{"compound": "V2Pd2GeSi", "space_group": "Pmc21, #26", "method": "HSEsol", "remark": "doubtful", "volume [Å³/atom]": 14.4}
{"compound": "Y2Pd3ZnSi4", "space_group": "P-4m2, #115", "system": "(001) biaxial strain, ε = -2%", "method": "PBEsol", "volume [Å³/atom]": 16.6}